Q: What does binary-encounter-Bethe (BEB) theory on Hartree-Fock orbitals with an ωB97M-V threshold give for gaseous PdBr2 (name: palladium dibromide) (remark: not checked against measurements; Hartree-Fock's electronic state may differ from DFT's)?
A: The total electron-impact ionization cross section at the peak is 12.8 Å² and the incident electron energy at maximum ionization cross section is 68 eV.

Task: estimate the r²SCAN+rVV10//rev-vdW-DF2 result for the dissociation of MoOCl* into MoCl* and O* on Si-terminated hexagonal MoSi2(10-11) (remark: the same calculation in rev-vdW-DF2 missed its lab check).
Answer: transition-state energy relative to the adsorbed reactant 0.26 eV

Task: estimate the PBE0-D3(BJ)//ωB97X-D3(BJ) result for gaseous RuCl(OH)⁺ (quartet, cation of: chloro(hydroxo)ruthenium) (remark: the doublet is spin-contaminated, so the true gap may differ much).
Answer: doublet-state electronic energy with respect to the quartet state 0.48 eV

Q: What does ωB97X-D3(BJ) give for gaseous Sb(OH)3⁺ (doublet, cation of: trihydroxoantimony)?
A: The Sb partial atomic charge (Hirshfeld) is 0.99 e, the Hirshfeld q(OH) per ligand is 0.00 e, the Hirshfeld spin population on the Sb atom is 0.43 and the ρ_spin per OH ligand (Hirshfeld) is 0.19.

Q: What does rev-vdW-DF2 give for an ordered monolayer of the alcohol C4H10O (R-OH → RO* + H*, R = butyl, H* on a surface anion) on TiO2 (anatase, (101) surface, no adsorbates) (3.45 molecules per nm², 2 per cell) (remark: not checked against measurements; protons moved, so the layer isn't quite the equation's product)?
A: The reaction energy per molecule relative to the uncoated surface and gas-phase molecules (negative = favorable) is -1.23 eV and the area-normalised energy of reaction between the uncoated substrate and the vapour (negative when exothermic) is -4.2 eV/nm².

Task: estimate the scalar-relativistic CCSD(T) result for an isolated pair of neutral O and K atoms (lowest electronic state found, relative to the separate atoms) (remark: not checked against measurements).
Answer: E_int at R = 1.4 Å 3.486 eV, E_int at R = 1.5 Å 1.518 eV, E_int at R = 1.6 Å 0.012 eV and E_int at R = 1.8 Å -1.841 eV

Q: What does r²SCAN + Boltzmann transport with a constant relaxation time give for Ca2AgSi3 [No. 69] (r2SCAN structure, axes a < b < c) (remark: this method missed its lab check on Hall coefficients for a constant mean free path; the mean Hall coefficient's sign depends on the scattering that is assumed; so anisotropic that a polycrystal's value can lie far from the mean)?
A: The ordinary R_H at 295 K (H ∥ a, low-field limit, negative if electron-like) is 1.35 ×10⁻¹⁰ m³/C, the weak-field ordinary Hall coefficient at 295 K with the magnetic field along the b axis is -14.3 ×10⁻¹⁰ m³/C, the ordinary weak-field Hall coefficient at 295 K with the field along the c axis (negative for electron-like carriers) is 17.2 ×10⁻¹⁰ m³/C and the orientationally averaged weak-field ordinary Hall coefficient at 295 K is 1.43 ×10⁻¹⁰ m³/C.

Q: What does transition-state theory on optB88-vdW//r²SCAN+rVV10 (no better than guessing on published processes) give for the initial uptake of (diisopropylamino)silane after the inhibitor aniline (100 Pa; a full layer wherever it stays) on clean Cu(111) surface versus an a-SiO2 surface with 4.1 OH groups per nm² (precursor at 10 Pa) (remark: r2SCAN+rVV10 missed its lab check on sticking probabilities; first steps on ideal surfaces, not a film's selectivity; one patch of a glass that a learned potential made; the reference surface relaxed to a lower form; the slab has a lower form; this approach missed its lab check on selectivity; uptake on Cu(111) is rough)?
A: The decadic logarithm of the uptake rate ratio r(Cu(111))/r(SiO2) at 150 °C is 0.0, the decadic logarithm of the uptake rate ratio r(Cu(111))/r(SiO2) at 250 °C is 0.0 and the decadic logarithm of the uptake rate ratio r(Cu(111))/r(SiO2) at 350 °C is 0.1.

Q: What does HISS give for an O vacancy near the interface of amorphous SiO2 on amorphous InGaZnO4 (model 2) (5.2 Å into the amorphous InGaZnO4 from interface 1, at a site bonded to 1 Ga + 1 In + 2 Zn) (remark: one site in one model; shallow levels aren't counted; a nearby site is lower; a lower state of another sort isn't counted; a lower structure may be missing)?
A: The stable charge state at the a-InGaZnO4 VBM is 2 e and the equilibrium charge state at E_F = E_C in a-InGaZnO4 is 0.00 e.

Task: estimate the PBE0-D3(BJ)//ωB97X-D3(BJ) result for the gas-phase dissociative ionization e⁻ + TaCl4(OtBu) → TaCl4 + OtBu⁺ (rearranged) + 2 e⁻ (remark: not checked against measurements).
Answer: thermodynamic threshold (T = 0 K) 10.08 eV

Task: estimate the scalar-relativistic LDA result for the Ge–Cs pair (neutral atoms, isolated) (lowest electronic state found, head-on collision, by centre-of-mass energy) (remark: not checked against measurements).
Answer: minimum approach distance at an energy of 1000 eV 0.665 Å and minimum approach distance at an energy of 3000 eV 0.4699 Å

Q: What does r²SCAN+rVV10 give for a 3-atom Ru cluster on bare monoclinic ZrO2(-111) (lowest flat-lying form) (remark: the flat form isn't level)?
A: The closest Ru···Ru contact within the cluster is 2.25 Å, the shortest adsorbate–O(surface) distance is 2.03 Å, the net atomic charge summed over the cluster, Bader method is 0.24 e, the sum of the Hirshfeld spin moments of the cluster atoms is 2.0 μ_B and the E_adh (vs. isolated cluster at its as-adsorbed geometry, positive if bound) is 5.01 eV.